Simulation summary

At the DFT (LDA) level, the (10-10) surface of La3ZnAl3Si2 (P-62m) (6.2 Å film) (remark: doubtful: it includes the strain energy of another functional's geometry) shows an E_surf of 1.20 J/m^2.
At the DFT-PBEsol level, a tetragonal RuNiCuAl2(1 1 0) slab (I4mm) (thickness t = 6.3 Å) shows an E_surf of 2.08 J/m^2.
According to DFT-PBEsol, a rhombohedral gallium(III) fluoride(10-10) slab (thickness t = 4.3 Å) (remark: doubtful: the cells may differ in a second way, such as a distortion that only some of them made, so their differences needn't come from the stated change) has an E_surf of 0.41 J/m^2.
At the DFT-PBEsol level, a tetragonal TiNb4Ge3(1 0 1) slab (I4/mcm) (thickness t = 4.5 Å) shows an E_surf of 2.05 J/m^2.
At the BEEF-vdW level, the (10-10) surface of La3IrNi2Sn3 (P-62m) (19.2 Å film) (remark: doubtful: it includes the strain energy of another functional's geometry) shows an E_surf of 1.09 J/m^2.
According to SevenNet-0 (machine-learned potential), a tetragonal Ag8In(1 0 0) slab (I4/mmm) (thickness t = 17.3 Å) has an E_surf of 0.86 J/m^2.
According to PET-OMat-S (machine-learned potential), an orthorhombic Pd6NiAl2(0 0 1) slab (Fmmm) (thickness t = 12.0 Å) has an E_surf of 1.42 J/m^2.
At the hybrid DFT (HSE06) level, an orthorhombic YWO4(0 1 0) slab (Cmmm) (thickness t = 13.8 Å) (remark: doubtful: it includes the strain energy of another functional's geometry) shows an E_surf of 0.60 J/m^2.
According to hybrid DFT (HSE06), a cubic RhAuCuZn(1 1 0) slab (F-43m) (thickness t = 8.5 Å) (remark: doubtful: it includes the strain energy of another functional's geometry) has an E_surf of 1.42 J/m^2.
According to DFT-PBEsol, a rhombohedral Sn2Ge3SeTe4(11-20) slab (R3m) (thickness t = 6.5 Å) (remark: doubtful: the cell's symmetry or starting geometry may have kept it from a lower structure) has an E_surf of 0.44 J/m^2.
According to r2SCAN+rVV10, a tetragonal Ti4CoGe3(1 0 1) slab (I4/mcm) (thickness t = 8.8 Å) (remark: doubtful: it includes the strain energy of another functional's geometry) has an E_surf of 2.09 J/m^2.
At the PET-OMAD-S (machine-learned potential) level, a tetragonal ZrBi(0 0 1) slab (P4/nmm) (thickness t = 6.3 Å) shows an E_surf of 0.28 J/m^2.
According to DFT-PBEsol, an orthorhombic BeHgZnS3(1 0 0) slab (Imm2) (thickness t = 5.6 Å) has an E_surf of 0.49 J/m^2.
At the DFT (r2SCAN) level, the (1 0 0) face of zircon-type praseodymium chromate(V) (thickness t = 3.6 Å) (remark: doubtful: it includes the strain energy of another functional's geometry) shows an E_surf of 0.37 J/m^2.
At the DFT-PBEsol level, a tetragonal Rb2CuAuCl2Br4(1 0 0) slab (I4/mmm) (thickness t = 7.4 Å) shows an E_surf of 0.13 J/m^2.
At the DFT (r2SCAN) level, a trigonal Co2Ag3Cu(11-20) slab (P3m1) (thickness t = 5.4 Å) shows an E_surf of 1.20 J/m^2.